{"compound": "TlV5", "space_group": "Cmmm, orthorhombic", "method": "DFT-HSE06", "density of states within about 0.4 eV of the Fermi level [states/eV per atom]": 0.520}
{"compound": "AlGa3Zn3", "space_group": "R-3, rhombohedral", "system": "neutral antisite Zn on the Ga sublattice (ZnGa), supercell of 28 atoms", "method": "DFT (LDA)", "density of states within about 0.4 eV of the Fermi level [states/eV per atom]": 0.302}
{"compound": "Sc3SnO", "space_group": "Pm-3m", "system": "H substituting for O, 1 in 8", "method": "OFR2", "density of states within about 0.4 eV of the Fermi level [states/eV per atom]": 0.887}
{"compound": "PtTaSSe3", "space_group": "P3m1, trigonal", "system": "neutral antisite Se on the S sublattice (SeS), supercell of 24 atoms", "method": "AM05", "density of states within about 0.4 eV of the Fermi level [states/eV per atom]": 0.380}
{"compound": "SnPtLu", "space_group": "P31m, trigonal", "system": "neutral antisite Sn on the Pt sublattice (SnPt) (next to 3 Lu and 6 Sn), supercell of 27 atoms", "method": "DFT-PBEsol", "density of states within about 0.4 eV of the Fermi level [states/eV per atom]": 0.316}
{"compound": "InPt4Sr", "space_group": "F-43m, cubic", "system": "Tl on the In site (TlIn), 1 out of 4", "method": "DFT-PBEsol", "density of states within about 0.4 eV of the Fermi level [states/eV per atom]": 0.397}
{"compound": "Cr3Zr2Si", "space_group": "P63/mmc, hexagonal", "system": "neutral missing Si atom (VSi), supercell of 36 atoms", "method": "HSE12s", "density of states within about 0.4 eV of the Fermi level [states/eV per atom]": 0.713}
{"compound": "Sc4PAsSb2", "space_group": "P2/m, monoclinic", "method": "DFT-PBEsol", "density of states within about 0.4 eV of the Fermi level [states/eV per atom]": 0.263}
{"compound": "Sn2CdTe3", "space_group": "I4/mmm, tetragonal", "system": "neutral antisite Te on the Sn sublattice (TeSn), supercell of 30 atoms", "method": "rev-vdW-DF2", "density of states within about 0.4 eV of the Fermi level [states/eV per atom]": 0.251}
{"compound": "ZnAuY2", "space_group": "P4/mmm, tetragonal", "system": "Ag on the Au site (AgAu), 1 out of 8", "method": "DFT-HSE06", "density of states within about 0.4 eV of the Fermi level [states/eV per atom]": 0.516}
{"compound": "In3CuAu12", "space_group": "P4/mmm, tetragonal", "system": "neutral missing In atom (VIn) (site 2 of 2), supercell of 32 atoms", "method": "DFT-PBEsol", "density of states within about 0.4 eV of the Fermi level [states/eV per atom]": 0.310}
{"compound": "AgY3Mg2", "space_group": "P4/mmm, tetragonal", "method": "DFT-PBEsol", "density of states within about 0.4 eV of the Fermi level [states/eV per atom]": 1.002}
{"compound": "Bi2SmO4Cl", "space_group": "P4/mmm, tetragonal", "method": "DFT-HSE06", "remark": "doubtful: the run may have ended in a false, metastable or unconverged electronic or spin state", "density of states within about 0.4 eV of the Fermi level [states/eV per atom]": 0.268, "spin polarisation near the Fermi level [%]": 99.99}
{"compound": "In3Pd2", "space_group": "P-3m1, trigonal", "method": "r²SCAN-L", "density of states within about 0.4 eV of the Fermi level [states/eV per atom]": 0.288}
{"compound": "NbRu2Al", "space_group": "Fm-3m", "system": "Sb substituting for Ru, 12.5% Sb", "method": "DFT-r2SCAN", "density of states within about 0.4 eV of the Fermi level [states/eV per atom]": 0.649}
{"compound": "famatinite-type Cu3SbSe4", "system": "Li on the Cu site (LiCu) (site 1 of 2), 1 out of 12", "method": "DFT-HSE06", "density of states within about 0.4 eV of the Fermi level [states/eV per atom]": 0.096}
{"compound": "Ti3SnN", "space_group": "Cmcm", "system": "W substituting for Ti (15-fold site), 1 in 18", "method": "DFT-HSE06", "density of states within about 0.4 eV of the Fermi level [states/eV per atom]": 0.419}
{"compound": "AgIrRu6", "space_group": "P4/mmm, tetragonal", "method": "AM05", "density of states within about 0.4 eV of the Fermi level [states/eV per atom]": 1.187}
{"compound": "ZnRhHfSc", "space_group": "F-43m, cubic", "method": "optB86b-vdW", "density of states within about 0.4 eV of the Fermi level [states/eV per atom]": 0.709}
{"compound": "Al4PtSi", "space_group": "R-3m, rhombohedral", "system": "neutral missing Pt atom (VPt), supercell of 24 atoms", "method": "DFT-HSE06", "density of states within about 0.4 eV of the Fermi level [states/eV per atom]": 0.265}
{"compound": "Cu4CaP2", "space_group": "R-3m, rhombohedral", "system": "O on the P site (OP), 1 out of 8", "method": "HSEsol", "density of states within about 0.4 eV of the Fermi level [states/eV per atom]": 0.146}
{"compound": "AlGa2NiRh2Hf3", "space_group": "Cm, monoclinic", "system": "neutral N interstitial defect (N_i), supercell of 27 atoms", "method": "DFT-PBEsol", "density of states within about 0.4 eV of the Fermi level [states/eV per atom]": 0.483}
{"compound": "ZrTi5C6", "space_group": "C2/m", "system": "neutral C vacancy (site 1 of 2), 36-atom cell", "method": "DFT-PBEsol", "density of states within about 0.4 eV of the Fermi level [states/eV per atom]": 0.216}
{"compound": "Ti2HfN3", "space_group": "P-1, triclinic", "method": "HISS", "density of states within about 0.4 eV of the Fermi level [states/eV per atom]": 0.324}
{"compound": "Ga3InPSb3", "space_group": "P1, triclinic", "system": "As on the Sb site (AsSb) (next to 3 Ga and 1 In), 1 out of 12", "method": "DFT-PBEsol", "density of states within about 0.4 eV of the Fermi level [states/eV per atom]": 0.074}
{"compound": "alpha-MoB2", "system": "Lu on the Mo site (LuMo), x_Lu = 12.5%", "method": "r²SCAN+SOC", "density of states within about 0.4 eV of the Fermi level [states/eV per atom]": 0.422}
{"compound": "Ca2Cu4ZnGe3", "space_group": "P-4m2", "system": "neutral Zn-on-Cu antisite (site 2 of 3), 30-atom cell", "method": "vdW-DF-cx", "density of states within about 0.4 eV of the Fermi level [states/eV per atom]": 0.390}
{"compound": "CdO", "space_group": "Fm-3m", "method": "MS0", "density of states within about 0.4 eV of the Fermi level [states/eV per atom]": 0.247}
{"compound": "Yb4Rh7Sb6", "space_group": "Im-3m", "system": "Ag substituting for Rh (6-fold site), 1 in 14", "method": "r²SCAN+rVV10", "density of states within about 0.4 eV of the Fermi level [states/eV per atom]": 3.768}
{"compound": "CuAu2RhBa8", "space_group": "P2/m, monoclinic", "system": "neutral missing Au atom (VAu), supercell of 24 atoms", "method": "DFT-r2SCAN", "density of states within about 0.4 eV of the Fermi level [states/eV per atom]": 0.763}
{"compound": "Sc2C", "space_group": "P-3m1", "system": "O substituting for C, 1 in 9", "method": "DFT-PBEsol", "density of states within about 0.4 eV of the Fermi level [states/eV per atom]": 0.852}
{"compound": "Mn2Ti3Zr", "space_group": "P4/mmm, tetragonal", "method": "DFT-HSE06", "density of states within about 0.4 eV of the Fermi level [states/eV per atom]": 0.604}